Simulation summary

free-standing (011) slab of polar orthorhombic (Pca21) ZrO2 with 8 cation layers, polar axis along c, 4 H2O adsorbed on each surface per 38 Å² cell / one-shot HSE06 on r²SCAN+rVV10 orbitals and geometries (remark: not checked against measurements; includes the effect of the field from its faces' net charge) / excess energy per surface area (mean of both faces, relative to the crystal and free H2O at 0 K): -0.210 J/m² / energy relative to the bulk monoclinic (P21/c) phase and free H2O at 0 K: 0.3 meV per cation
an extra Cd atom in organosilicate glass (SiCOH) with two methyl groups to three Si, charge +2, Fermi level at mid-gap, mean over cells' lowest sites / r²SCAN+rVV10 on r²SCAN geometries (remark: not checked against measurements; the glass is a bond-switching model) / solution energy (against bulk Cd): 3.29 eV / solution energy (against a free Cd atom): 1.96 eV
Pd16S7 [I-43m], r2SCAN structure / r²SCAN with spin–orbit coupling / ballistic conductance per area (across the (001) plane): 0.253 ×10¹⁵ S/m² / ballistic conductance per area (across the (110) plane): 0.252 ×10¹⁵ S/m² / ballistic conductance per area (across the (111) plane): 0.249 ×10¹⁵ S/m²
titanium [No. 194], vacancy-trapped carbon, C coordinated by 6 Ti, vacancy formation energy included, C referenced to diamond / r2SCAN (remark: not checked against measurements; a site further from the vacancy may bind it more) / solution energy (without zero-point energy): 0.40 eV
(3-dimethylaminopropyl)dimethylindium adsorbed on bare β-Ga2O3(010), coverage 0.73 per nm², intact / r²SCAN+rVV10 (remark: partly dissociated, with a bond stretched by over 18%; the surface is metastable, as it has a lower form; at best metastable, as a reacted form is lower in r2SCAN+rVV10) / shortest bond from adsorbate In to surface O: 2.15 Å / shortest bond from adsorbate C to surface Ga: 1.98 Å / largest change in In-C bond length on adsorption: 1.757 Å / largest change in In-N bond length on adsorption: 0.079 Å / largest change in C-N bond length on adsorption: 0.011 Å
the gas-phase dissociative electron attachment e⁻ + BH2(NH2) → BH2⁻ + NH2 / CCSD(T)//ωB97X-D3(BJ) (remark: not checked against measurements; a ground state's spin is unsure) / thermochemical threshold energy at 0 K: 5.75 eV
gaseous CoCl2(py)⁺, quintet, cation of: dichloro(pyridine)cobalt / ωB97X-D3(BJ) / Hirshfeld charge on the Co atom: 0.52 e / Hirshfeld charge on each Cl atom: -0.01 e / Hirshfeld charge on the pyridine ligand: 0.51 e / Hirshfeld spin population on the Co atom: 2.94 / Hirshfeld spin population on each Cl atom: 0.45 / Hirshfeld spin population on the pyridine ligand: 0.16
wurtzite BeO [P63mc], In on Be's site, charge +1 / PBEsol (remark: from a small supercell, whose images affect the defect strongly) / on-site force constant of In (softest direction): 26.7 eV/Å² / on-site force constant of In (intermediate direction): 28.7 eV/Å² / on-site force constant of In (stiffest direction): 28.7 eV/Å²
Ta(CH3O)2* on Al-terminated Al3Ta(110) / rev-vdW-DF2 / shortest bond from adsorbate Ta to surface Ta: 2.70 Å / shortest bond from adsorbate Ta to surface Al: 2.79 Å / shortest bond from adsorbate O to surface Al: 1.98 Å / longest Ta-O bond length within the adsorbate: 2.03 Å / longest C-O bond length within the adsorbate: 1.44 Å
Si(100)-(2×1):F with one F per dimer Si atom, one impact of a neutral 5 eV Cl atom, incident along the normal, on a line that passes 1.31 Å from Si 2.5 Å below the top and 0.63 Å from Si 3.9 Å below the top, slab at 0 K, depths below the host's highest atom, negative above it / r²SCAN molecular dynamics (remark: one trajectory, not a mean) / depth of the projectile (at 292.5 fs): -1.52 Å
bare InN(11-20), reaction Be (adatom) + In (top layer) → Be (top layer) + In (adatom) (an adatom's exchange into the top layer), in-plane supercell area 1.40 nm² / transition-state theory on r²SCAN+rVV10 (remark: not checked against measurements) / log10 of the rate constant of crossing the barrier in s⁻¹ (400 °C): 8.2 / log10 of the rate constant of crossing the barrier in s⁻¹ (550 °C): 9.0 / log10 of the rate constant of crossing the barrier in s⁻¹ (700 °C): 9.6
CH* dissociation to C* and H* on Ir(111) at a precoverage of 7.8 CH nm⁻², slab cell with a surface area of 1.03 nm² / optB88-vdW//rev-vdW-DF2 (remark: the same calculation in rev-vdW-DF2 missed its lab check on clean surfaces' barriers) / activation barrier from the adsorbed reactant: 1.36 eV / reverse activation barrier from the separately adsorbed products: 0.46 eV / energy of the transition state less that on the clean surface, both relative to the gas: 0.85 eV
titanium disilicide [No. 70], Rh on the Si site, a < b < c / r2SCAN (remark: not checked against measurements) / formation energy relative to that of Rh's most stable site (extreme Ti-rich limit, where a native defect costs no energy): 0.00 eV / formation energy relative to that of Rh's most stable site (extreme Si-rich limit, where a native defect costs no energy): 4.98 eV / formation energy relative to that of Rh's most stable site (chemical potentials midway between their two extremes): 2.24 eV
antipolar orthorhombic (Pbca) HfO2 with In on 3.12% of the cation sites and Ta on 3.12% of the cation sites, stress-free, one quasi-random Hf30InTaO64 cell / PBEsol (remark: not checked against measurements) / shortest edge of the pseudocubic cell: 4.990 Å / middle edge of the pseudocubic cell: 5.047 Å / longest edge of the pseudocubic cell: 5.217 Å
bare (110) face of molybdenum, reaction MoCp2H2 → C10H11Mo* + H* (by C-H scission; MoCp2H2 = bis(cyclopentadienyl)dihydridomolybdenum) at a full inhibitor layer of acetylacetone (enol) (bound by Hacac → C5H7O2* + ½ H2; 3.3 per nm²), in-plane cell area 1.54 nm², pressure of the gas 10 Pa / transition-state theory on rev-vdW-DF2//r²SCAN+rVV10 (remark: not checked against measurements; a higher saddle may lie on the way; a product has no bond to the surface, and might desorb; with estimated vibrations) / log10 of the net rate per site in s⁻¹, ignoring competing reactions (150 °C): -37.9 / log10 of the net rate per site in s⁻¹, ignoring competing reactions (250 °C): -30.9 / log10 of the net rate per site in s⁻¹, ignoring competing reactions (350 °C): -26.1
gas-phase reaction AsEt3 → AsHEt2 + C2H4 / r²SCAN-D4//PBE0-D3(BJ) (remark: not checked against measurements) / activation enthalpy at 298 K (one step): 245.7 kJ/mol
amorphous phase of In-Ga-Zn-O with 1:3:2 cation stoichiometry, Ga atom (bonded to 4 O; 2.34 Å from the defect) at interstitial H (charge -1; as a hydroxyl; nearest metals Ga at 2.3 Å, Zn at 2.5 Å, Ga at 2.8 Å, Zn at 2.8 Å and Ga at 2.9 Å) / r2SCAN (remark: such values missed their lab check; a learned potential made the glass; metals trap two of the electrons, and in HSE06 such forms are almost never as stable as charge +1) / quadrupole coupling C_Q of ⁷¹Ga: 20.0 MHz / field-gradient asymmetry η: 0.46
SiH2OC(CH3)(CHC(CH3)(O))* → SiHOC(CH3)(CHC(CH3)(O))* + H* on Ni/Si-terminated NiSi(111) / RPBE//rev-vdW-DF2 (remark: not checked against measurements) / reaction energy (each species adsorbed separately): -0.67 eV
MgO [Fm-3m], As on O's site, neutral, 1 unpaired electron, 1e20 defects/cm³ / PBEsol (partly with r²SCAN force constants) + T-matrix and Boltzmann transport (remark: the same calculation in r2SCAN missed its lab check; leaves out scattering by the defect's spin or reorientation; sensitive to a small gap between the defect's levels) / reduction of the lattice thermal conductivity at 300 K: 41 % / added thermal resistivity at 300 K: 13 m K/kW
bare Mo(110) versus AlN(0001), with NH2 on three in four of the top Al atoms and NH3 on the rest, initial uptake of Mo(CO)6 with no inhibitor, precursor at 10 Pa / transition-state theory on optB88-vdW//r²SCAN+rVV10 (no better than guessing on published processes) (remark: r2SCAN+rVV10 missed its lab check on sticking probabilities; first steps on ideal surfaces, not a film's selectivity; this approach missed its lab check on selectivity; uptake on Mo(110) may be too high) / log10 of the uptake rate on Mo(110) over that on AlN (150 °C): 14.3 / log10 of the uptake rate on Mo(110) over that on AlN (250 °C): 12.2 / log10 of the uptake rate on Mo(110) over that on AlN (350 °C): 10.8
amorphous In-Ga-Zn oxide (In:Ga:Zn = 1:1:2), O atom (bonded to 1 In and 2 Zn; 3.62 Å from the defect) at an O vacancy holding one H (charge -1; as H on metal; the missing O was bonded to 1 In, 1 Ga and 2 Zn; nearest metals In at 1.7 Å, In at 2.1 Å, Zn at 2.2 Å, Ga at 2.7 Å and Zn at 3.2 Å) / r2SCAN (remark: such values missed their lab check; a learned potential made the glass; metals trap two of the electrons, and in HSE06 such forms are almost never as stable as charge +1; includes a lasting rearrangement of the glass) / quadrupole coupling C_Q of ¹⁷O: 4.86 MHz / field-gradient asymmetry η: 0.34
YRuB2 [No. 62], r²SCAN meta-GGA geometry, axes labelled c, a, b from longest to shortest / HSE06 + Boltzmann transport with a constant mean free path (remark: not checked against measurements) / transverse orbital magnetoresistance Δρ/ρ (averaged over three axes, with field times mean free path at 100 T nm): 1.9 % / transverse orbital magnetoresistance Δρ/ρ (averaged over three axes, with field times mean free path at 1000 T nm): 59 % / longitudinal orbital magnetoresistance Δρ/ρ (averaged over three axes, with field times mean free path at 100 T nm): 0.81 % / longitudinal orbital magnetoresistance Δρ/ρ (averaged over three axes, with field times mean free path at 1000 T nm): 16 %
c-boron monoarsenide, Cu in an interstitial position, chemical potentials referenced to the elemental phases / rev-vdW-DF2 with HSE06 band edges (remark: a lower state may be missing; not checked against measurements) / formation energy with Fermi level in mid gap: 3.62 eV / most stable charge with Fermi level in mid gap: 1 e
amorphous SiO2 surface with an OH density of 4.1 nm⁻², HfCl4 adsorbed on a full inhibitor layer of butyltrihydroxysilane (bound by Si(nBu)(OH)3 + H* → SiC4H11O2* + H2O; 2.8 per nm²), less one molecule per cell,, in-plane cell area 1.45 nm², pressure of the gas 10 Pa / transition-state theory on ωB97M-V//r²SCAN+rVV10 (remark: not checked against measurements; one patch of a glass that a learned potential made; the slab has a lower form; with estimated vibrations) / log10 of the equilibrium fractional coverage by the intact molecule, ignoring reactions (250 °C): 0.0